formula  symmetry  case  functional  remark  result
La₃ScPt₄  P4/mmm  on the lattice of Ca3ScPt4  r²SCAN  -  elastic stiffness coefficient c44 29.06 GPa; Poisson's ratio (Hill) 0.420; polycrystalline longitudinal elastic wave velocity vl 3.919 km/s; polycrystalline transverse sound velocity 1.456 km/s; Debye temperature from elastic constants 181.1 K
ZnSnCl₆  R3̄  -  PET-MAD-S 1.6 (machine-learned potential)  -  elastic stiffness coefficient c44 22.23 GPa; Poisson's ratio (Hill) 0.252; polycrystalline longitudinal elastic wave velocity vl 4.178 km/s; polycrystalline transverse sound velocity 2.406 km/s; Debye temperature from elastic constants 280.2 K
In2MoWN6  R3  -  PET-OMat-S (machine-learned potential)  -  elastic stiffness coefficient c44 38.31 GPa; Poisson's ratio (Hill) 0.343; polycrystalline longitudinal elastic wave velocity vl 5.345 km/s; polycrystalline transverse sound velocity 2.615 km/s; Debye temperature from elastic constants 377.8 K
Ga₄NPAs₂  P4̄m2  -  PET-MAD-S 1.6 (machine-learned potential)  -  elastic stiffness coefficient c44 66.98 GPa; Poisson's ratio (Hill) 0.246; Vickers hardness HV from an empirical formula 8.055 GPa; polycrystalline longitudinal elastic wave velocity vl 5.510 km/s; polycrystalline transverse sound velocity 3.199 km/s; Debye temperature from elastic constants 397.0 K
Co₄Ag₃  I4/mmm  -  SevenNet-l3i5 (machine-learned potential)  -  elastic stiffness coefficient c44 50.36 GPa; Poisson's ratio (Hill) 0.370; polycrystalline longitudinal elastic wave velocity vl 4.594 km/s; polycrystalline transverse sound velocity 2.089 km/s; Debye temperature from elastic constants 290.4 K
Sc₂InSe  R3̄m  -  PET-OMat-S (machine-learned potential)  -  elastic stiffness coefficient c44 48.72 GPa; Poisson's ratio (Hill) 0.313; polycrystalline longitudinal elastic wave velocity vl 4.532 km/s; polycrystalline transverse sound velocity 2.365 km/s; Debye temperature from elastic constants 278.4 K
MgZrPdAg  F4̄3m  on the lattice of MgZrPdZn  PBEsol  -  elastic stiffness coefficient c44 53.90 GPa; Poisson's ratio (Hill) 0.378; polycrystalline longitudinal elastic wave velocity vl 4.936 km/s; polycrystalline transverse sound velocity 2.189 km/s; Debye temperature from elastic constants 286.3 K
ZrPdAuIn  F4̄3m  -  PBEsol  -  elastic stiffness coefficient c44 67.68 GPa; Poisson's ratio (Hill) 0.410
SrNbAsO2  P4/mmm  -  MACE-MPA-0 (machine-learned potential)  -  elastic stiffness coefficient c44 26.47 GPa; Poisson's ratio (Hill) 0.316; polycrystalline longitudinal elastic wave velocity vl 5.922 km/s; polycrystalline transverse sound velocity 3.074 km/s; Debye temperature from elastic constants 393.3 K
LaAgSe  P4/nmm  -  PET-MAD-S 1.6 (machine-learned potential)  -  elastic stiffness coefficient c44 2.71 GPa; Poisson's ratio (Hill) 0.387
SrRu₂O₆  P6₃/mcm  -  MACE-MPA-0 (machine-learned potential)  -  elastic stiffness coefficient c44 19.45 GPa; Poisson's ratio (Hill) 0.346; polycrystalline longitudinal elastic wave velocity vl 4.877 km/s; polycrystalline transverse sound velocity 2.366 km/s; Debye temperature from elastic constants 323.0 K
CrPd₂Rh  P4/mmm  -  PET-OMat-S (machine-learned potential)  -  elastic stiffness coefficient c44 118.7 GPa; Poisson's ratio (Hill) 0.264; polycrystalline longitudinal elastic wave velocity vl 5.115 km/s; polycrystalline transverse sound velocity 2.895 km/s; Debye temperature from elastic constants 394.5 K
Ti₄Mn₂Ir₄NiPtAl₄  I4̄2m  -  MACE-MPA-0 (machine-learned potential)  -  elastic stiffness coefficient c44 112.5 GPa; Poisson's ratio (Hill) 0.346; polycrystalline longitudinal elastic wave velocity vl 4.945 km/s; polycrystalline transverse sound velocity 2.397 km/s; Debye temperature from elastic constants 332.1 K
Sr₂CoGe  R3m  -  r²SCAN  doubtful: differences from other cells or methods may come from unequal k-meshes, smearings or other settings  elastic stiffness coefficient c44 3.36 GPa
RuCo₇  P6̄m2  -  SevenNet-l3i5 (machine-learned potential)  -  elastic stiffness coefficient c44 81.43 GPa; Poisson's ratio (Hill) 0.299; polycrystalline longitudinal elastic wave velocity vl 5.528 km/s; polycrystalline transverse sound velocity 2.960 km/s; Debye temperature from elastic constants 440.3 K
CoAgNi₅  R3m  -  SevenNet-0 (machine-learned potential)  -  elastic stiffness coefficient c44 40.08 GPa; Poisson's ratio (Hill) 0.348; polycrystalline longitudinal elastic wave velocity vl 5.093 km/s; polycrystalline transverse sound velocity 2.460 km/s; Debye temperature from elastic constants 361.1 K
PtCoCu₂Al₆  P3m1  -  EAM (force field)  -  elastic stiffness coefficient c44 17.33 GPa; Poisson's ratio (Hill) 0.436; polycrystalline longitudinal elastic wave velocity vl 4.252 km/s; polycrystalline transverse sound velocity 1.435 km/s; Debye temperature from elastic constants 193.6 K
TaTiRu₂  P4/mmm  -  PET-OMat-S (machine-learned potential)  -  elastic stiffness coefficient c44 82.33 GPa; Poisson's ratio (Hill) 0.359; polycrystalline longitudinal elastic wave velocity vl 5.234 km/s; polycrystalline transverse sound velocity 2.455 km/s; Debye temperature from elastic constants 331.3 K
Mg4LaGa3  P4/mmm  -  PET-OMat-S (machine-learned potential)  -  elastic stiffness coefficient c44 35.79 GPa; Poisson's ratio (Hill) 0.230; polycrystalline longitudinal elastic wave velocity vl 4.801 km/s; polycrystalline transverse sound velocity 2.844 km/s; Debye temperature from elastic constants 330.4 K
AlMnNi₂C  P4/mmm  -  PET-OMat-S (machine-learned potential)  -  elastic stiffness coefficient c44 102.4 GPa; Poisson's ratio (Hill) 0.292; polycrystalline longitudinal elastic wave velocity vl 7.454 km/s; polycrystalline transverse sound velocity 4.040 km/s; Debye temperature from elastic constants 609.7 K
ZnInPTe  R3m  -  PET-OMAD-S (machine-learned potential)  -  elastic stiffness coefficient c44 20.55 GPa; Poisson's ratio (Hill) 0.298; polycrystalline longitudinal elastic wave velocity vl 4.134 km/s; polycrystalline transverse sound velocity 2.217 km/s; Debye temperature from elastic constants 246.8 K
TaPt7  I4/mmm  -  PET-OMat-S (machine-learned potential)  -  elastic stiffness coefficient c44 93.89 GPa; Poisson's ratio (Hill) 0.361; polycrystalline longitudinal elastic wave velocity vl 4.099 km/s; polycrystalline transverse sound velocity 1.909 km/s; Debye temperature from elastic constants 255.1 K
FeIrNi6  P4/mmm  -  PET-OMat-S (machine-learned potential)  -  elastic stiffness coefficient c44 124.1 GPa; Poisson's ratio (Hill) 0.302; polycrystalline longitudinal elastic wave velocity vl 5.365 km/s; polycrystalline transverse sound velocity 2.856 km/s; Debye temperature from elastic constants 420.8 K
Sc3Cu2Li  P4/mmm  -  PET-OMAD-S (machine-learned potential)  -  elastic stiffness coefficient c44 40.61 GPa; Poisson's ratio (Hill) 0.271; polycrystalline longitudinal elastic wave velocity vl 4.716 km/s; polycrystalline transverse sound velocity 2.642 km/s; Debye temperature from elastic constants 335.2 K